Mo (110), bare, reaction [C5H7O2]* + Hf(NMe2)4 → NMe2* + [C5H7O2]Hf(NMe2)3* (Hf(NMe2)4 = tetrakis(dimethylamido)hafnium) at a full inhibitor layer of acetylacetone (enol) (bound by Hacac → C5H7O2* + ½ H2; 3.3 per nm²), A = 1.54 nm² per cell
functional: optB88-vdW//r²SCAN+rVV10
remark: not checked against measurements
reaction energy from the separated reactants to the adsorbed products: 0.87 eV

CH3C(C)CH2(a) → CH3C(C)CH(a) + H(a) on the W(110) facet
functional: optB88-vdW//rev-vdW-DF2
remark: not checked against measurements
ΔEr (each adsorbed species calculated separately): -0.49 eV

Ru (0001), bare, reaction Hacac → C5H7O2* + H* (by C-H scission; Hacac = acetylacetone (enol)), A = 1.01 nm² per cell
functional: RPBE//r²SCAN+rVV10
remark: not checked against measurements
energy change from isolated reactants to adsorbed products, surface annealed: -0.27 eV

surface step cyclo[CH(SiI)CHCHCHCH]* → cyclo[CH(Si)CHCHCHCH]* + I* on the Ni-terminated δ-Ni2Si(100) surface, axes b < a < c
functional: optB88-vdW//rev-vdW-DF2
remark: not checked against measurements
ΔEr (each adsorbed species calculated separately): -0.86 eV